Q: What does r²SCAN give for a (010)-oriented surface of SnAuCa4N2 (space group Amm2, no. 38) (3.5 Å thick) (remark: doubtful: the cells may differ in a second way, such as a distortion that only some of them made, so their differences needn't come from the stated change)?
A: The nearest-neighbor distance averaged over all atoms is 2.275 Å, the geometric slab thickness excluding atomic radii is 5.800 Å and the minimum distance between any two atoms is 2.090 Å.

Task: estimate the r²SCAN result for a (11-20)-oriented surface of AlCoRh2 (space group P3m1, no. 156) (6.7 Å thick).
Answer: nearest-neighbor distance averaged over all atoms 2.443 Å, geometric slab thickness excluding atomic radii 5.659 Å and minimum distance between any two atoms 2.349 Å